DFT results

Crystal  Space group  Case  Functional  Remark  Result
Ta4VMoC4  P-1  W substituting for Ta (site 2 of 2), 1 in 12  HSE  doubtful: the cell isn't fully relaxed  substitutional energy 1.20 eV
Hf6PtIn2  P-62m  neutral hafnium on the indium site, 27-atom supercell  MS0  -  DOS within ~0.4 eV of EF 0.880 states/eV per atom
MgSc2In  Fm-3m  neutral magnesium on the scandium site, vs. pure elements, 32 atoms/cell  PET-MAD-S 1.6 (machine-learned potential)  -  energy of formation 0.49 eV
BaScAs  P4/nmm  (101) surface, 7.9 Å film  HSE  doubtful: it includes the strain energy of another functional's geometry  E_surf 0.83 J/m2
Au4AgCu2Sn5  P3m1  neutral gold vacancy (site 2 of 4), vs. pure elements, 36 atoms/cell  GGA-PBEsol  -  energy of formation 0.62 eV
γ′-Ni3Al  Pm-3m  lead at the nickel position, doped with 8.33% lead  AM05  doubtful: the average over energy may be far from the value at the Fermi level itself, and can even change the other way  DOS within ~0.4 eV of EF 0.668 states/eV per atom
MgMoF6  C2/m  sulfur at the fluorine position (site 1 of 2), site fraction 1/24  HSE06+D3(BJ)  doubtful: it includes the strain energy of another functional's geometry  substitutional energy 4.22 eV
Cr12IrRh3  Fm-3  -  r²SCAN  -  DOS within ~0.4 eV of EF 1.366 states/eV per atom; alloy formation enthalpy from the Pm-3n parent compounds Cr3Ir and Cr3Rh -0.765 meV per atom